Bi₃S₄ (R3̄m) (-0.8% biaxial strain in the (0001) plane) was studied in rVV10, where its mean atomic volume equals 27.0 Å³ per atom.

CuAu-type InGaP₂ (-2.4% biaxial strain in the (001) plane) was studied in DFT-LDA, where its hole effective mass mh* harmonically averaged over directions equals 0.151 m_e.

Within DFT (PBEsol), a 2D sheet of CrAsS₄ (on the lattice of CrPS4) (remark: doubtful: the gap is so narrow that the bands may be crossed or inverted) is found to have a calculated Eg of 0.08 eV.

Within PET-OMat-S (machine-learned potential), Ca6Zn2N (Fm-3m) is found to have a mean atomic volume of 27.8 Å³ per atom.

Within DFT (PBEsol), Ag₂Cr₂SnS₆ (C2) (remark: doubtful) is found to have a hole effective mass mh* harmonically averaged over directions of 2.783 m_e.

Within evGW@r²SCAN, As₂SO₂ (P1) (P1 order with 56% unlike pairs) is found to have a calculated Eg of 5.08 eV.

Within r2SCAN meta-GGA, MnCu₁₄Al (P4/mmm) is found to have a mean atomic volume of 11.8 Å³ per atom.

double perovskite Ba₂YSbO₆ was studied in BLYP (remark: doubtful: it includes the strain energy of another functional's geometry), where its formation energy equals -2.73 eV per atom.

Within r²SCAN+D3(BJ), C₁₈H₁₀Cl₂ (P1̄) (remark: doubtful: the cell isn't fully relaxed) is found to have a calculated Eg (direct) of 1.274 eV.

Ag₂InGaO₄ (P312) was studied in r2SCAN meta-GGA, where its strong-absorption onset (α = 10 μm⁻¹) equals 3.388 eV, its 589 nm reflectivity equals 17.70 %, its refractive index n (λ = 589 nm) equals 2.453, its Im(ñ) at 589 nm equals 0.007, its refractive index n (λ = 193 nm) equals 1.272 and its Im(ñ) at 193 nm equals 0.837.

Within PET-OMAD-S (machine-learned potential), Ga₈P₇Sb (I4̄2m) (-1.6% biaxial strain in the (001) plane) is found to have a ΔE vs. the undeformed cell of 4.047 meV/atom and an average in-plane stress (tensile positive) of -1.956 GPa.

HfTaAl (P63/mmc) was studied in vdW-DF, where its near-Fermi-level density of states (DOS, window half-width ≈ 0.2 eV) equals 0.397 states/eV per atom, its arithmetic mean of the Voigt and Reuss shear moduli equals 65.85 GPa, its VRH Young's modulus equals 170.7 GPa, its stiffness matrix element C11 equals 237.1 GPa, its stiffness matrix element C12 equals 119.6 GPa and its stiffness matrix element C13 equals 59.66 GPa.

Within HSE06 hybrid DFT, K₄F₃Br (Pmmm) is found to have an electron effective mass m* of 0.50 m_e.

AlNi₂Cu₅ (C2/m) (at 10 GPa) was studied in r2SCAN meta-GGA, where its length of lattice vector a equals 7.971 Å, its b-axis lattice constant equals 3.481 Å, its unit cell dimension c equals 6.951 Å, its calculated density equals 8.846 g/cm^3, its mean nearest-neighbour (NN) spacing equals 2.447 Å and its minimum distance from Al to its nearest neighbors equals 2.442 Å.

Mn₅Co₃PtNi (P4mm) was studied in DFT (PBEsol), where its spin polarisation near the Fermi level equals 58.34 % and its maximum local spin moment equals 3.317 μB.

Pb₃Zn₄S₇ (Cm) was studied in PET-OMAD-S (machine-learned potential), where its mean atomic volume equals 24.3 Å³ per atom.